Computed values

| Crystal | Symmetry | Case | Method | Result |
|---|---|---|---|---|
| CuAgSn | R-3m | - | SOGGA11 | calculated band-gap energy 0.00 eV |
| Mn3Ir | P6_3/mmc | under 2 GPa | PBEsol | D(E) averaged from about 0.2 eV below to about 0.2 eV above EF 1.055 states/eV per atom; G_VRH 187.8 GPa; Hill-averaged Young's modulus 475.5 GPa; elastic stiffness coefficient c11 572.4 GPa; elastic stiffness coefficient c12 228.1 GPa; elastic stiffness coefficient c13 198.6 GPa |